Simulation summary

When fcc Cu(111) with one adsorbed N atom per cell (89 Å² surface cell) is calculated with r²SCAN + Boltzmann transport (remark: this method missed its lab check), the complement of the specularity parameter, 1 - p (0 for specular scattering) is 0.548, the dρ/d(1/t) per surface in the thick-film limit is 6.39 μΩ cm nm, the non-specular (diffuse) scattering cross section per defect is 30.9 Å² and the rise in ρd above the clean-surface value, normalised to one defect per nm² is 3.60 μΩ cm nm.
When Si-terminated fluorite CoSi2(111) roughened by a compact island of about half a monolayer of its own atoms (as-cut d12 = 0.77 Å, second layer (Co), 147 Å² surface cell) is calculated with PBEsol + Boltzmann transport (remark: the same calculation in r2SCAN missed its lab check on pure metals), the complement of the specularity parameter, 1 - p (0 for specular scattering) is 0.758 and the dρ/d(1/t) per surface in the thick-film limit is 14.09 μΩ cm nm.
When CsCl-type IrAl(110) roughened by a half-monolayer strip of its own atoms between two straight steps (step separation ~12.7 Å, 76 Å² surface supercell) is calculated with LAK + Boltzmann transport (remark: the same calculation in r2SCAN missed its lab check on pure metals), the complement of the specularity parameter, 1 - p (0 for specular scattering) is 0.445, the ⟨Δρ·d⟩ per surface, average over current directions, thick film is 21.74 μΩ cm nm, the Δρ·d per surface (thick-film limit, current along [001], parallel to the steps) is 9.16 μΩ cm nm and the Δρ·d per surface (thick-film limit, current along [11̄0], across the steps) is 34.25 μΩ cm nm.
When fcc Rh(111) under a thin melt-quenched SiO2 layer (layer of 39 atoms per nm², mean of 2 samples, 100 Å² surface cell) is calculated with r²SCAN + Boltzmann transport (remark: this method missed its lab check; a learned potential made the layer), the complement of the specularity parameter, 1 - p (0 for specular scattering) is 0.895 and the dρ/d(1/t) per surface in the thick-film limit is 4.64 μΩ cm nm.
When pristine Al-terminated (100) surface of CsCl-type NiAl ((1×1) surface cell) is calculated with PBEsol + Boltzmann transport (remark: the same calculation in r2SCAN missed its lab check on pure metals), the complement of the specularity parameter, 1 - p (0 for specular scattering) is 0.023, the dρ/d(1/t) per surface in the thick-film limit is 0.27 μΩ cm nm, the diffuse fraction (1 − p) for the unrelaxed atomic positions, 0 for mirror-like reflection is 0.028 and the (ρ − ρ_bulk)·d per surface of a thick film in the fully diffuse limit is 11.46 μΩ cm nm.
When hcp Ru(11-20) roughened by a half-monolayer strip of its own atoms between two straight steps (step separation ~14.1 Å, 120 Å² surface supercell) is calculated with r²SCAN + Boltzmann transport (remark: this method missed its lab check), the complement of the specularity parameter, 1 - p (0 for specular scattering) is 0.798, the ⟨Δρ·d⟩ per surface, average over current directions, thick film is 6.14 μΩ cm nm, the Δρ·d per surface (thick-film limit, current along [0001], parallel to the steps) is 3.06 μΩ cm nm and the Δρ·d per surface (thick-film limit, current along [11̄00], across the steps) is 9.21 μΩ cm nm.
When Si-terminated fluorite NiSi2(111) with 8.0 C atoms per nm², deposited at random and annealed (mean of 2 samples, cut with its top layer 0.78 Å above the next (Ni) layer, 151 Å² surface cell) is calculated with PBEsol + Boltzmann transport (remark: the same calculation in r2SCAN missed its lab check on pure metals), the complement of the specularity parameter, 1 - p (0 for specular scattering) is 0.762 and the dρ/d(1/t) per surface in the thick-film limit is 21.59 μΩ cm nm.
When pristine Ta-terminated (110) surface of CuAl₂-type Ta₂Si ((Si) subsurface layer 0.75 Å below the top layer as cut, p(1×1) cell) is calculated with PBEsol + SOC + Boltzmann transport (remark: the same calculation in r2SCAN missed its lab check on pure metals; a lower electronic state was found but not used), the complement of the specularity parameter, 1 - p (0 for specular scattering) is 0.174, the ⟨Δρ·d⟩ per surface, average over current directions, thick film is 7.32 μΩ cm nm, the one surface's contribution to (ρ − ρ0)d in a thick film with current along [001] is 6.17 μΩ cm nm, the one surface's contribution to (ρ − ρ0)d in a thick film with current along [11̄0] is 8.47 μΩ cm nm, the diffuse fraction (1 − p) for the unrelaxed atomic positions, 0 for mirror-like reflection is 0.207 and the (ρ − ρ_bulk)·d per surface of a thick film in the fully diffuse limit is 42.09 μΩ cm nm.
When hcp Ru(0001) under a thin melt-quenched SiC layer (layer of 43 atoms per nm², mean of 2 samples, 101 Å² surface cell) is calculated with PBEsol + Boltzmann transport (remark: the same calculation in r2SCAN missed its lab check; a learned potential made the layer), the complement of the specularity parameter, 1 - p (0 for specular scattering) is 0.615 and the dρ/d(1/t) per surface in the thick-film limit is 4.42 μΩ cm nm.
We ran LAK + Boltzmann transport on Al-terminated C15 Al2Y(111) with a flat, clean surface (cut with its top layer 1.70 Å above the next (Y) layer, primitive surface cell) (remark: the same calculation in r2SCAN missed its lab check on pure metals) and found that its complement of the specularity parameter, 1 - p (0 for specular scattering) is 0.520, its dρ/d(1/t) per surface in the thick-film limit is 17.25 μΩ cm nm, its diffuse fraction (1 − p) for the unrelaxed atomic positions, 0 for mirror-like reflection is 0.527 and its (ρ − ρ_bulk)·d per surface of a thick film in the fully diffuse limit is 33.17 μΩ cm nm.
We ran LAK + Boltzmann transport on Cl adsorbed on L1_2-Al₃Li(111) (one atom per surface cell) (surface cell area 111 Å²) (remark: the same calculation in r2SCAN missed its lab check on pure metals) and found that its complement of the specularity parameter, 1 - p (0 for specular scattering) is 0.699, its dρ/d(1/t) per surface in the thick-film limit is 10.31 μΩ cm nm, its non-specular (diffuse) scattering cross section per defect is 1.7 Å² and its rise in ρd above the clean-surface value, normalised to one defect per nm² is 0.25 μΩ cm nm.
We ran PBEsol + Boltzmann transport on Si-terminated fluorite NiSi2(111) under a graphene monolayer (as-cut d12 = 0.78 Å, second layer (Ni), 151 Å² surface cell) (remark: the same calculation in r2SCAN missed its lab check on pure metals) and found that its complement of the specularity parameter, 1 - p (0 for specular scattering) is 0.498 and its dρ/d(1/t) per surface in the thick-film limit is 14.10 μΩ cm nm.
When O-covered fcc Al(111), 16.3 O atoms nm⁻², random deposition followed by annealing (mean value from 2 model surfaces, 111 Å² per periodic surface cell) is calculated with LAK + Boltzmann transport (remark: the same calculation in r2SCAN missed its lab check), the complement of the specularity parameter, 1 - p (0 for specular scattering) is 0.826 and the dρ/d(1/t) per surface in the thick-film limit is 7.99 μΩ cm nm.
We ran r²SCAN + Boltzmann transport on Al-terminated C2/m CuAl(001) with 15.8 O atoms per nm², deposited at random and annealed (mean of 2 samples, cut with its top layer 0.22 Å above the next (Al) layer, termination variant 1, 146 Å² surface cell, cell with β = 125°) (remark: this method missed its lab check on pure metals; the bare face reconstructs in this cell) and found that its complement of the specularity parameter, 1 - p (0 for specular scattering) is 0.577, its ⟨Δρ·d⟩ per surface, average over current directions, thick film is 13.54 μΩ cm nm, its one surface's contribution to (ρ − ρ0)d in a thick film with current along [010] is 9.56 μΩ cm nm and its one surface's contribution to (ρ − ρ0)d in a thick film with current along [100] is 17.49 μΩ cm nm.
When Al-terminated L12 Al3Sc(110) with a flat, clean surface ((1×1) surface cell) is calculated with LAK + Boltzmann transport (remark: the same calculation in r2SCAN missed its lab check on pure metals), the complement of the specularity parameter, 1 - p (0 for specular scattering) is 0.146, the ⟨Δρ·d⟩ per surface, average over current directions, thick film is 3.61 μΩ cm nm, the one surface's contribution to (ρ − ρ0)d in a thick film with current along [001] is 4.31 μΩ cm nm, the one surface's contribution to (ρ − ρ0)d in a thick film with current along [11̄0] is 2.90 μΩ cm nm, the diffuse fraction (1 − p) for the unrelaxed atomic positions, 0 for mirror-like reflection is 0.154 and the (ρ − ρ_bulk)·d per surface of a thick film in the fully diffuse limit is 24.77 μΩ cm nm.
When CsCl-type RhAl(110) roughened by a half-monolayer strip of its own atoms between two straight steps (step separation ~12.6 Å, 75 Å² surface supercell) is calculated with PBEsol + Boltzmann transport (remark: the same calculation in r2SCAN missed its lab check on pure metals), the complement of the specularity parameter, 1 - p (0 for specular scattering) is 0.349, the ⟨Δρ·d⟩ per surface, average over current directions, thick film is 9.68 μΩ cm nm, the Δρ·d per surface (thick-film limit, current along [001], parallel to the steps) is 11.32 μΩ cm nm and the Δρ·d per surface (thick-film limit, current along [11̄0], across the steps) is 7.99 μΩ cm nm.
When I4/mmm Pt2Si(112) with 8.1 O atoms per nm², deposited at random and annealed (mean value from 2 model surfaces, 137 Å² per periodic surface cell) is calculated with PBEsol + SOC + Boltzmann transport (remark: the same calculation in r2SCAN missed its lab check on pure metals), the complement of the specularity parameter, 1 - p (0 for specular scattering) is 0.920, the ⟨Δρ·d⟩ per surface, average over current directions, thick film is 28.64 μΩ cm nm, the one surface's contribution to (ρ − ρ0)d in a thick film with current along [111̄] is 25.49 μΩ cm nm and the one surface's contribution to (ρ − ρ0)d in a thick film with current along [11̄0] is 31.82 μΩ cm nm.
We ran r²SCAN + Boltzmann transport on P21/m AuAl(010) with one adsorbed C atom per cell (160 Å² surface cell, cell with β = 92°) (remark: this method missed its lab check on pure metals; includes a change of the whole surface's reconstruction; a wider cell would probably scatter more) and found that its complement of the specularity parameter, 1 - p (0 for specular scattering) is 0.478, its ⟨Δρ·d⟩ per surface, average over current directions, thick film is 9.78 μΩ cm nm, its one surface's contribution to (ρ − ρ0)d in a thick film with current along [100] is 12.13 μΩ cm nm, its added resistivity times thickness per surface of a thick film (current perpendicular to [100]) is 7.47 μΩ cm nm, its non-specular (diffuse) scattering cross section per defect is 39.2 Å² and its rise in ρd above the clean-surface value, normalised to one defect per nm² is 8.03 μΩ cm nm.
When bcc Mo(211) with 8.2 F atoms per nm², deposited at random and annealed (mean of 2 samples, 146 Å² surface cell) is calculated with r²SCAN + Boltzmann transport (remark: this method missed its lab check), the complement of the specularity parameter, 1 - p (0 for specular scattering) is 0.578, the ⟨Δρ·d⟩ per surface, average over current directions, thick film is 6.63 μΩ cm nm, the one surface's contribution to (ρ − ρ0)d in a thick film with current along [11̄1̄] is 5.89 μΩ cm nm and the one surface's contribution to (ρ − ρ0)d in a thick film with current along [011̄] is 7.36 μΩ cm nm.
We ran LAK + Boltzmann transport on C54 TiSi2(001) with 7.6 N atoms per nm², deposited at random and annealed (mean of 2 samples, 157 Å² surface cell, with a the shortest axis and c the longest) (remark: the same calculation in r2SCAN missed its lab check on pure metals; the bare face reconstructs in this cell) and found that its complement of the specularity parameter, 1 - p (0 for specular scattering) is 0.810, its ⟨Δρ·d⟩ per surface, average over current directions, thick film is 13.26 μΩ cm nm, its one surface's contribution to (ρ − ρ0)d in a thick film with current along [100] is 14.41 μΩ cm nm and its one surface's contribution to (ρ − ρ0)d in a thick film with current along [010] is 12.09 μΩ cm nm.
We ran r²SCAN + Boltzmann transport on CsCl-type RuAl(110) with 8.0 N atoms per nm², deposited at random and annealed (mean of 2 samples, 101 Å² surface cell) (remark: this method missed its lab check on pure metals) and found that its complement of the specularity parameter, 1 - p (0 for specular scattering) is 0.747, its ⟨Δρ·d⟩ per surface, average over current directions, thick film is 8.15 μΩ cm nm, its one surface's contribution to (ρ − ρ0)d in a thick film with current along [001] is 4.34 μΩ cm nm and its one surface's contribution to (ρ − ρ0)d in a thick film with current along [11̄0] is 11.95 μΩ cm nm.
We ran PBEsol + Boltzmann transport on pristine Zr-terminated (010) surface of CrB-type ZrAl ((Al) subsurface layer 0.96 Å below the top layer as cut, p(1×1) cell) (remark: the same calculation in r2SCAN missed its lab check on pure metals) and found that its complement of the specularity parameter, 1 - p (0 for specular scattering) is 0.090, its ⟨Δρ·d⟩ per surface, average over current directions, thick film is 1.81 μΩ cm nm, its one surface's contribution to (ρ − ρ0)d in a thick film with current along [100] is 0.35 μΩ cm nm, its one surface's contribution to (ρ − ρ0)d in a thick film with current along [001] is 3.28 μΩ cm nm, its diffuse fraction (1 − p) for the unrelaxed atomic positions, 0 for mirror-like reflection is 0.081 and its (ρ − ρ_bulk)·d per surface of a thick film in the fully diffuse limit is 20.09 μΩ cm nm.
We ran PBEsol + Boltzmann transport on MnP-type NiSi(010) roughened by a compact island of about half a monolayer of its own atoms (114 Å² surface cell) (remark: the same calculation in r2SCAN missed its lab check on pure metals) and found that its complement of the specularity parameter, 1 - p (0 for specular scattering) is 0.833, its ⟨Δρ·d⟩ per surface, average over current directions, thick film is 18.10 μΩ cm nm, its one surface's contribution to (ρ − ρ0)d in a thick film with current along [100] is 13.49 μΩ cm nm and its one surface's contribution to (ρ − ρ0)d in a thick film with current along [001] is 22.71 μΩ cm nm.
When Al-terminated θ-CuAl2(110) under a graphene monolayer (cut with its top layer 1.35 Å above the next (Al) layer, termination variant 1, 163 Å² surface cell) is calculated with LAK + Boltzmann transport (remark: the same calculation in r2SCAN missed its lab check on pure metals), the complement of the specularity parameter, 1 - p (0 for specular scattering) is 0.393, the ⟨Δρ·d⟩ per surface, average over current directions, thick film is 5.29 μΩ cm nm, the one surface's contribution to (ρ − ρ0)d in a thick film with current along [001] is 4.22 μΩ cm nm and the one surface's contribution to (ρ − ρ0)d in a thick film with current along [11̄0] is 6.35 μΩ cm nm.
When Si-terminated fluorite CoSi2(111) under a thin melt-quenched Al2O3 layer (147 Å² surface cell, crystal cut with its topmost layer 0.77 Å above the adjacent (Co) layer, covered by 51 atoms/nm², mean of 2 samples) is calculated with PBEsol + Boltzmann transport (remark: the same calculation in r2SCAN missed its lab check on pure metals; a learned potential made the layer), the complement of the specularity parameter, 1 - p (0 for specular scattering) is 0.826 and the dρ/d(1/t) per surface in the thick-film limit is 15.36 μΩ cm nm.
We ran PBEsol + Boltzmann transport on Pnma Rh2Si(010) under a thin melt-quenched Al2O3 layer (overlayer of 50 atoms/nm², configurational average (n = 2), 80 Å² surface supercell) (remark: the same calculation in r2SCAN missed its lab check on pure metals; a learned potential made the layer; a wider cell would probably scatter more) and found that its complement of the specularity parameter, 1 - p (0 for specular scattering) is 0.661, its ⟨Δρ·d⟩ per surface, average over current directions, thick film is 15.01 μΩ cm nm, its one surface's contribution to (ρ − ρ0)d in a thick film with current along [100] is 20.13 μΩ cm nm and its one surface's contribution to (ρ − ρ0)d in a thick film with current along [001] is 9.90 μΩ cm nm.
We ran PBEsol + Boltzmann transport on fcc copper (111) surface beneath a thin melt-quenched layer of SiC (overlayer of 43 atoms/nm², configurational average (n = 2), 89 Å² surface supercell) (remark: the same calculation in r2SCAN missed its lab check; a learned potential made the layer) and found that its complement of the specularity parameter, 1 - p (0 for specular scattering) is 1.057 and its dρ/d(1/t) per surface in the thick-film limit is 12.21 μΩ cm nm.
We ran r²SCAN + Boltzmann transport on D513 Ni2Al3(11-20) with one adsorbed C atom per cell (surface cell area 135 Å²) (remark: this method missed its lab check on pure metals) and found that its complement of the specularity parameter, 1 - p (0 for specular scattering) is 0.538, its ⟨Δρ·d⟩ per surface, average over current directions, thick film is 16.38 μΩ cm nm, its one surface's contribution to (ρ − ρ0)d in a thick film with current along [0001] is 19.09 μΩ cm nm, its one surface's contribution to (ρ − ρ0)d in a thick film with current along [11̄00] is 13.65 μΩ cm nm, its non-specular (diffuse) scattering cross section per defect is 61.4 Å² and its rise in ρd above the clean-surface value, normalised to one defect per nm² is 18.66 μΩ cm nm.
When Al-terminated θ-CuAl2(110) roughened by 0.25 monolayer of its own atoms on random lattice sites (mean of 2 samples, cut with its top layer 1.35 Å above the next (Al) layer, termination variant 1, 163 Å² surface cell) is calculated with r²SCAN + Boltzmann transport (remark: this method missed its lab check on pure metals), the complement of the specularity parameter, 1 - p (0 for specular scattering) is 0.843, the ⟨Δρ·d⟩ per surface, average over current directions, thick film is 11.04 μΩ cm nm, the one surface's contribution to (ρ − ρ0)d in a thick film with current along [001] is 10.28 μΩ cm nm and the one surface's contribution to (ρ − ρ0)d in a thick film with current along [11̄0] is 11.81 μΩ cm nm.
When Ti adatom on fcc Rh(100), one per surface cell (surface cell area 116 Å²) is calculated with r²SCAN + Boltzmann transport (remark: this method missed its lab check), the complement of the specularity parameter, 1 - p (0 for specular scattering) is 0.527, the dρ/d(1/t) per surface in the thick-film limit is 3.51 μΩ cm nm, the non-specular (diffuse) scattering cross section per defect is 13.6 Å² and the rise in ρd above the clean-surface value, normalised to one defect per nm² is 0.91 μΩ cm nm.
We ran r²SCAN + Boltzmann transport on W(100) (bcc) + 8.1 at./nm² C (random deposition + anneal) (mean value from 2 model surfaces, 161 Å² per periodic surface cell) (remark: this method missed its lab check; the bare face reconstructs in this cell) and found that its complement of the specularity parameter, 1 - p (0 for specular scattering) is 0.787 and its dρ/d(1/t) per surface in the thick-film limit is 15.31 μΩ cm nm.
We ran LAK + Boltzmann transport on MnP-type PdSi(010) + 1 adsorbed Cl atom per cell (surface cell area 137 Å²) (remark: the same calculation in r2SCAN missed its lab check on pure metals) and found that its complement of the specularity parameter, 1 - p (0 for specular scattering) is 0.660, its ⟨Δρ·d⟩ per surface, average over current directions, thick film is 14.94 μΩ cm nm, its one surface's contribution to (ρ − ρ0)d in a thick film with current along [100] is 12.11 μΩ cm nm, its one surface's contribution to (ρ − ρ0)d in a thick film with current along [001] is 17.77 μΩ cm nm, its non-specular (diffuse) scattering cross section per defect is 23.6 Å² and its rise in ρd above the clean-surface value, normalised to one defect per nm² is 5.35 μΩ cm nm.